Computed values

r²SCAN ΔSCF on HSE06 geometries run on amorphous Al2O3 on amorphous In3GaZn2O8, added N atom (bonded to 4 Al at 1.80 to 1.99 Å; 5.3 Å into the amorphous Al2O3 from the interface) at an O vacancy with added N (charge -1; 5.3 Å into the amorphous Al2O3 from the interface) in a stack (remark: atoms' shifts narrowly missed their lab check; one small model of the interface) finished: N 1s core-level binding energy referenced to the a-In₃GaZn₂O₈ VBM (calibrated against one experimental line) = 393.54 eV
r²SCAN+rVV10//rev-vdW-DF2 run on surface reaction PtF₄* → PtF₃* + F* on the Si-terminated PtSi(011) surface (axes b < a < c) (remark: the same calculation in rev-vdW-DF2 missed its lab check; further bonds break past the saddle) finished: forward activation barrier from the adsorbed reactant = 0.14 eV
harmonic transition-state theory on r²SCAN+rVV10//rev-vdW-DF2 run on reaction CH₂OH(a) → HCHO(a) + H(a) on Al-terminated γ-TiAl(110) (remark: the same calculation in rev-vdW-DF2 missed its lab check on barriers; the slab's lower magnetic state isn't used) finished: log10(k_f/s⁻¹) at 200 °C = 8.0, log10(k_f/s⁻¹) at 300 °C = 8.8, log10(k_f/s⁻¹) at 400 °C = 9.4, log10 of the reverse rate coefficient in s⁻¹ per surface site at 300 °C, for unit coverages of the reacting species = -4.1
LAK on r²SCAN geometries run on amorphous In-Ga-Zn oxide (In:Ga:Zn = 1:1:4), Zn atom (bonded to 5 O; 2.86 Å from the defect) at interstitial H (charge -1; as a hydroxyl; nearest metals Zn at 2.5 Å, Zn at 2.6 Å, In at 2.7 Å, In at 2.8 Å and Zn at 2.9 Å) (remark: such values missed their lab check; a learned potential made the glass; it may ionize in a larger cell; metals trap two of the electrons, and in HSE06 such forms are almost never as stable as charge +1) finished: ⁶⁷Zn C_Q = -10.2 MHz
HSE06 on r²SCAN geometries run on In-Ga-Zn oxide (amorphous, 2:2:1 metal atomic ratio), Ga atom (bonded to 5 O; 3.63 Å from the defect) at interstitial H (charge -1; as H on metal; nearest metals Zn at 1.6 Å, In at 2.3 Å, In at 2.6 Å, Ga at 3.4 Å and In at 3.6 Å) (remark: such values missed their lab check; a learned potential made the glass; usually not the lowest form at this charge) finished: ⁷¹Ga QCC (C_Q) = -13.1 MHz
HSE06 run on beta-Si3N4 [P63/m], C on N's site, 2c (on the threefold axis) N site, charge -1 finished: shortest C–Si distance around C (×3) = 1.73 Å, spring constant along the C–Si axis for each of the 3 nearest Si atoms = 22.5 eV/Å²
PBEsol on rescaled r²SCAN geometries run on tantalum(III) nitride [P6̄2m, no. 189], H at a vacancy trap on the Ta sublattice, minimum-energy V_Ta site, local environment of H: 3 Ta, 6 N (remark: not checked against measurements) finished: ZPE-uncorrected E_bind(H_i–vacancy) with attraction taken as positive = 1.25 eV, H–vacancy binding energy (relative to interstitial H, positive for attraction, with r2SCAN ZPE correction) = 1.25 eV
PBE0-D3(BJ)//ωB97X-D3(BJ) run on bimolecular gas-phase exchange MoO₂Cl₂ + SiH₂Cl₂ → MoH(O)₂Cl + SiHCl₃ (remark: not checked against measurements) finished: ΔH‡ (298 K, singlet path, vs. separated reactants) = 90.7 kJ mol⁻¹
optB88-vdW//rev-vdW-DF2 run on elementary step BH₃* + * → BH₂* + H* on Mo(110) (remark: the same calculation in rev-vdW-DF2 missed its lab check) finished: forward activation barrier from the adsorbed reactant = 0.42 eV, TS energy vs. gas-phase reactant = -2.39 eV
r²SCAN+rVV10//rev-vdW-DF2 run on the reaction Ir(C2H4)2* → Ir(C2H4)* + C2H4* on Ir(111) (remark: this method puts whole depositions too far uphill) finished: energy of reaction with all species adsorbed separately = -0.21 eV
optB88-vdW//rev-vdW-DF2 run on tantalum disilicide [P6₄22, no. 181], (101̄1) facet, outer planes as cut: TaSi/Ta/TaSi/Si at depths of 0.0/0.6/1.2/1.7 Å (remark: not checked against measurements) finished: specific surface energy (at mid-range chemical potentials) = 2.63 J/m^2
optB88-vdW//rev-vdW-DF2 run on decomposition of adsorbed RuCl₂(CO)₂ to adsorbed RuCl₂(CO) and adsorbed CO on the Ru(0001) surface (remark: this method puts whole depositions too far uphill) finished: energy of reaction with all species adsorbed separately = 0.36 eV
PW6B95-D3(BJ) on a saddle from the learned potential OrbMol-v2 run on gas-phase ligand exchange MoH2Cp2 + Al(CH3)3 → MoH2(CH3)Cp + Al(CH3)2Cp (remark: not checked against measurements; DFT didn't confirm this saddle) finished: TS electronic energy relative to the isolated reactants (singlet surface, step 1 of 2) = 197.9 kJ mol⁻¹
rev-vdW-DF2 run on B_Sc in ScSi(010) (Sc termination, depth 4.8 Å), axes c < a < b, B relaxes off the site (remark: this method missed its lab check on pure metals; run without spin, though it may be magnetic) finished: E_subst for B replacing Sc, with μ(B) = E(BH₃, gas) − (3/2)E(H₂, gas) and μ(Sc) = E(solid Sc) per atom = 2.96 eV
PBE0-D3(BJ)//ωB97X-D3(BJ) run on the gas-phase silylation SiHCl3 + Si2Cl6 → SiHCl2SiCl3 + SiCl4 (remark: not checked against measurements) finished: Δ_rH(298 K) = 8.3 kJ mol⁻¹
r²SCAN-D4//ωB97X-D3(BJ) run on bimolecular gas-phase exchange MoF₅ + SiH₂Cl₂ → MoClF₄ + SiH₂ClF (remark: not checked against measurements) finished: Δ_rH(298 K) = -47.6 kJ mol⁻¹